Simulation summary

O6 Si2 Zr1 (C2) (+2% uniaxial strain along [100], other dimensions held) was studied in DFT (PBE), where its mean electron mass equals 0.73 m_e. Within MS2, K1 La1 O6 Ti2 (Fm-3m) is found to have a mean electron mass of 0.58 m_e. Within DFT (PBE), Sr2OSe (R-3m) is found to have a mean electron mass of 0.46 m_e. Within PBEsol+D3(BJ), Cd1 Hg1 Mg1 Se3 (P3m1) (-0.8% biaxial strain in the (11-20) plane) is found to have a mean electron mass of 0.05 m_e. Within LAK, Ga2 In1 O6 Y1 (P-3m1) (-3% biaxial strain in the (0001) plane) is found to have a mean electron mass of 0.33 m_e. Within DFT (PBE), K2 Nb1 O6 Ta1 (P4mm) (+1% biaxial strain in the (001) plane) (remark: doubtful) is found to have a mean electron mass of 0.42 m_e. K1 Nb2 O6 Rb1 (P4/mmm) (+0.8% uniaxial strain along [001]) was studied in TPSS, where its mean electron mass equals 0.39 m_e. SnWS5 (C2) (+4.5% shear strain between [010] and [100]) was studied in WC (remark: doubtful: the cells may differ in a second way, such as a distortion that only some of them made, so their differences needn't come from the stated change), where its mean electron mass equals 0.65 m_e. Within DFT-LDA, a freestanding sheet of germanium selenide (GeSe) (remark: doubtful) is found to have a mean electron mass of 0.12 m_e. Within DFT (PBEsol), Ba2 O3 Zn1 (C2/c) is found to have a mean electron mass of 0.36 m_e. Within DFT (PBEsol), H7 Re1 Sr3 (P63/mmc) is found to have a mean electron mass of 0.95 m_e. Ba2LaSbO6 (R-3) (-2% biaxial strain in the (0001) plane) was studied in DFT-LDA, where its mean electron mass equals 0.64 m_e. Within SCAN, MgZn3O4 (Amm2) (-3.6% biaxial strain in the (010) plane, other dimensions held) is found to have a mean electron mass of 0.27 m_e. Al1 Cu2 In1 O4 (P2/m) was studied in LDA+U, where its mean electron mass equals 0.49 m_e. Within GLLB-SC, rock-salt MgS (Fm-3m) is found to have a mean electron mass of 0.39 m_e. Within AM05, Ag2 Ba1 Te4 Zr1 (Cmm2) (-0.5% uniaxial strain along [010]) is found to have a mean electron mass of 0.51 m_e.